At the r2SCAN level, Ca2PtAl3 in R-3m shows a C11 of 154 GPa, a C12 of 43.8 GPa, a C13 of 45.5 GPa, a C33 of 169 GPa, a C44 of 56.4 GPa and a C14 of 6.7 GPa.
According to r2SCAN, Zr6GaAl in #187 has a C11 of 156 GPa, a C12 of 89.1 GPa, a C13 of 61.4 GPa, a C33 of 186 GPa and a C44 of 55.0 GPa.
According to r2SCAN+U+rVV10, HfTiI6 in #12 has a C46 of 0.7 GPa.
According to r2SCAN+U, Ba2SrCr2O8 in #1 has a C11 of 115 GPa, a C12 of 57.9 GPa, a C13 of 54.5 GPa, a C22 of 111 GPa, a C23 of 55.5 GPa and a C33 of 163 GPa.
According to r2SCAN, Ca3Cu2Au4 in #12 has a C11 of 88.4 GPa, a C12 of 67.2 GPa, a C13 of 48.1 GPa, a C22 of 129 GPa, a C23 of 57.0 GPa and a C33 of 98.3 GPa.
At the r2SCAN level, Zn2GaV3O11 in #2 shows a C11 of 218 GPa, a C12 of 105 GPa, a C13 of 112 GPa, a C22 of 210 GPa, a C23 of 101 GPa and a C33 of 181 GPa.
According to r2SCAN+U, ZnCoTeO6 in #163 has a C11 of 318 GPa, a C12 of 152 GPa, a C13 of 85.0 GPa, a C33 of 188 GPa, a C44 of 46.6 GPa and a C15 of -12.8 GPa.
According to r2SCAN, La6YAl2 in #12 has a C44 of 22.3 GPa, a C55 of 13.5 GPa, a C66 of 28.5 GPa, a C15 of -6.0 GPa, a C25 of 3.8 GPa and a C35 of 7.2 GPa.
According to r2SCAN+rVV10, Y4SbAs3 in #65 has a C11 of 146 GPa, a C12 of 24.1 GPa, a C13 of 65.2 GPa, a C22 of 186 GPa, a C23 of 24.9 GPa and a C33 of 143 GPa.
At the r2SCAN level, Ba2Pd5Ga4 in #69 shows a C11 of 135 GPa, a C12 of 54.8 GPa, a C13 of 77.5 GPa, a C22 of 78.6 GPa, a C23 of 69.3 GPa and a C33 of 130 GPa.
At the r2SCAN level, CoPSe in #29 shows a C11 of 347 GPa, a C12 of 43.1 GPa, a C13 of 42.3 GPa, a C22 of 327 GPa, a C23 of 38.8 GPa and a C33 of 354 GPa.
According to r2SCAN, RhPt2Bi4 in #12 has a C11 of 141 GPa, a C12 of 65.0 GPa, a C13 of 50.6 GPa, a C22 of 139 GPa, a C23 of 79.0 GPa and a C33 of 130 GPa.
At the r2SCAN level, Ni2Ga in C2/m shows a C46 of -6.5 GPa.
According to r2SCAN+U, HfVF6 in #225 has a C11 of 224 GPa, a C12 of 12.9 GPa and a C44 of 13.5 GPa.
According to r2SCAN, CaPdIrO6 in #163 has a C11 of 226 GPa, a C12 of 114 GPa, a C13 of 73.4 GPa, a C33 of 107 GPa, a C44 of 48.2 GPa and a C15 of 9.1 GPa.
At the r2SCAN+rVV10 level, Co2VS3 in #11 shows a C44 of 46.6 GPa, a C55 of 32.4 GPa, a C66 of 21.3 GPa, a C15 of 11.7 GPa, a C25 of 5.9 GPa and a C35 of 38.7 GPa.
According to r2SCAN+rVV10, BaLa2In2Se7 in #55 has a C44 of 30.4 GPa, a C55 of 32.7 GPa and a C66 of 22.7 GPa.
According to r2SCAN, Sr2MgCrN4 in #59 (remark: elastically unstable) has a C44 of -47.6 GPa, a C55 of 41.7 GPa and a C66 of 66.8 GPa.
At the r2SCAN+rVV10 level, C4H6CaN6O8P2 in #14 shows a C44 of 30.8 GPa, a C55 of 18.1 GPa, a C66 of 14.2 GPa, a C15 of -19.6 GPa, a C25 of 2.0 GPa and a C35 of -3.4 GPa.
At the r2SCAN+rVV10 level, Sr4As3 in #55 shows a C44 of 25.3 GPa, a C55 of 26.6 GPa and a C66 of 26.9 GPa.
According to r2SCAN, chalcopyrite BeSnAs2 has a C11 of 113 GPa, a C12 of 47.4 GPa, a C13 of 44.4 GPa, a C33 of 113 GPa, a C44 of 57.0 GPa and a C66 of 59.7 GPa.
At the r2SCAN level, ThAl in #63 shows a C44 of 31.3 GPa, a C55 of 79.8 GPa and a C66 of 35.0 GPa.
According to r2SCAN+rVV10, HgZnTe2 in #26 has a C44 of 15.1 GPa, a C55 of 14.8 GPa and a C66 of 16.2 GPa.
According to r2SCAN, Sb2O5 in C2/c has a C46 of -31.9 GPa.
According to r2SCAN, La3Pd2Zn9 in Immm has a C11 of 140 GPa, a C12 of 60.5 GPa, a C13 of 54.1 GPa, a C22 of 110 GPa, a C23 of 57.0 GPa and a C33 of 122 GPa.
At the r2SCAN level, K7Ta(SO4)6 in R-3 shows a C15 of 6.1 GPa.
According to r2SCAN, MgIr5Al4 in #123 has a C11 of 412 GPa, a C12 of 143 GPa, a C13 of 137 GPa, a C33 of 376 GPa, a C44 of 137 GPa and a C66 of 139 GPa.
According to r2SCAN, Y3ScS6 in R-3 has a C15 of 4.5 GPa.
According to r2SCAN+rVV10, C10H10BrO5P in P-1 has a C44 of 6.9 GPa, a C55 of 19.2 GPa, a C66 of 7.0 GPa, a C14 of 6.1 GPa, a C15 of -17.1 GPa and a C16 of -0.5 GPa.
According to r2SCAN, chalcopyrite GaAlP2 has a C11 of 140 GPa, a C12 of 64.0 GPa, a C13 of 64.1 GPa, a C33 of 140 GPa, a C44 of 69.6 GPa and a C66 of 69.3 GPa.
According to r2SCAN+U, FeTi5(PO4)6 in P1 has a C24 of -16.9 GPa, a C25 of -3.0 GPa, a C26 of -27.9 GPa, a C34 of -12.0 GPa, a C35 of -22.7 GPa and a C36 of -6.2 GPa.
According to r2SCAN+rVV10, BiMoS in C2/m has a C46 of -5.0 GPa.